AgIn₃La₂ (P3m1, trigonal)
functional: r2SCAN
formation energy per atom: -0.6 eV atom⁻¹

AsSbTe₃ (C2/m, monoclinic)
functional: r²SCAN+rVV10
remark: doubtful: it includes the strain energy of another functional's geometry
formation energy per atom: -0.1 eV atom⁻¹

AgAl₃Ba₂ (R3̄m, rhombohedral)
functional: r2SCAN
formation energy per atom: -0.2 eV atom⁻¹

S₆SeSn₄Te (R3m, rhombohedral)
functional: optPBE-vdW
formation energy per atom: -0.4 eV atom⁻¹

Sc2RhZn3 (R-3m)
functional: PET-OMat-S (machine-learned potential)
formation energy per atom: -0.5 eV atom⁻¹

Pt₂Ta (Immm, orthorhombic)
functional: TM
formation energy per atom: -0.7 eV atom⁻¹

InAlPSb (Pmc21)
functional: r2SCAN
formation energy per atom: -0.4 eV atom⁻¹

InNi₅Te (P4/mmm, tetragonal)
functional: r²SCAN+rVV10
formation energy per atom: 0.0 eV atom⁻¹